When Hf4SSe6Te in P3m1 (+1.5% uniaxial strain along [1-100]) is calculated with PBE+D3(BJ), the strain energy per atom is 1.646 meV/atom and the σ (uniaxial, tension positive) is 1.476 GPa.

When Co4GeSi3 in R3 (+2% uniaxial strain along [11-20], other dimensions held) is calculated with MACE-MPA-0+D3(BJ) (machine-learned potential), the strain energy per atom is 5.740 meV/atom and the σ (uniaxial, tension positive) is 8.217 GPa.